Calculated properties

We ran DFT (r2SCAN) on monoclinic Au1 Pd1 Sn6 (space group C2/m) and found that its distance between the nearest palladium and tin atoms is 2.66 Å and its distance between the nearest gold and tin atoms is 2.74 Å.
When NbRu5Ga4 (space group P4/mmm) is calculated with DFT (r2SCAN), the distance between the nearest ruthenium and gallium atoms is 2.57 Å and the distance between the nearest niobium and ruthenium atoms is 2.66 Å.
When monoclinic Ag2 Cl8 Pb1 Pd1 (space group P2/m) is calculated with r2SCAN+rVV10, the distance between the nearest palladium and chlorine atoms is 2.37 Å, the distance between the nearest silver and chlorine atoms is 2.60 Å and the distance between the nearest lead and chlorine atoms is 2.78 Å.
When tetragonal Cd2 Hg1 (space group I4/mmm) is calculated with DFT (r2SCAN), the closest Cd–Cd contact distance is 2.87 Å and the distance between the nearest mercury and cadmium atoms is 2.88 Å.
We ran DFT (r2SCAN) on tetragonal Au2 Pt1 Zn3 (space group P4/mmm) and found that its distance between the nearest platinum and zinc atoms is 2.65 Å and its distance between the nearest gold and zinc atoms is 2.75 Å.
We ran DFT (r2SCAN) on Ca7Pt2Au2 (space group Imm2) and found that its distance between the nearest calcium and platinum atoms is 2.91 Å and its distance between the nearest calcium and gold atoms is 3.03 Å.
We ran DFT (r2SCAN) on Ba2EuO3Br (space group P4/nmm) and found that its distance between the nearest europium and oxygen atoms is 2.21 Å, its distance between the nearest barium and oxygen atoms is 2.46 Å and its distance between the nearest europium and bromine atoms is 3.25 Å.
When tetragonal Ir2 La1 V2 (space group I4/mmm) is calculated with DFT (r2SCAN), the distance between the nearest vanadium and iridium atoms is 2.47 Å and the distance between the nearest lanthanum and iridium atoms is 3.31 Å.
When Y2FeSi2 (space group C2/m) is calculated with DFT (r2SCAN), the distance between the nearest iron and silicon atoms is 2.38 Å, the closest Si–Si contact distance is 2.49 Å and the distance between the nearest yttrium and silicon atoms is 2.90 Å.
When monoclinic Al1 Zn11 Zr1 (space group C2/m) is calculated with DFT (r2SCAN), the closest Zn–Zn contact distance is 2.52 Å, the distance between the nearest zinc and aluminum atoms is 2.55 Å and the distance between the nearest zirconium and zinc atoms is 3.02 Å.
We ran r2SCAN+rVV10 on monoclinic K3 Te4 U1 (space group P2/c) and found that its distance between the nearest uranium and tellurium atoms is 2.94 Å and its distance between the nearest potassium and tellurium atoms is 3.37 Å.
We ran DFT (r2SCAN) on NaZnHP2O7 (space group P-1) and found that its distance between the nearest hydrogen and oxygen atoms is 1.05 Å, its distance between the nearest phosphorus and oxygen atoms is 1.50 Å, its distance between the nearest zinc and oxygen atoms is 2.02 Å and its distance between the nearest sodium and oxygen atoms is 2.35 Å.
When triclinic Ag2 H1 O9 P3 (space group P-1) is calculated with DFT (r2SCAN), the distance between the nearest hydrogen and oxygen atoms is 1.04 Å, the distance between the nearest phosphorus and oxygen atoms is 1.48 Å and the distance between the nearest silver and oxygen atoms is 2.34 Å.
We ran DFT (r2SCAN) on tetragonal Ga3 Pt1 Sc4 (space group P4/mmm) and found that its distance between the nearest scandium and platinum atoms is 2.84 Å and its distance between the nearest scandium and gallium atoms is 2.89 Å.
We ran DFT (r2SCAN) on orthorhombic Ba1 Cs1 F6 Hg1 (space group Imma) and found that its distance between the nearest mercury and fluorine atoms is 2.08 Å, its distance between the nearest barium and fluorine atoms is 2.54 Å and its distance between the nearest cesium and fluorine atoms is 2.94 Å.
When rhombohedral B2 Fe2 O7 Pb1 (space group R32) is calculated with r2SCAN+U, the distance between the nearest boron and oxygen atoms is 1.37 Å, the distance between the nearest iron and oxygen atoms is 1.78 Å and the distance between the nearest lead and oxygen atoms is 2.57 Å.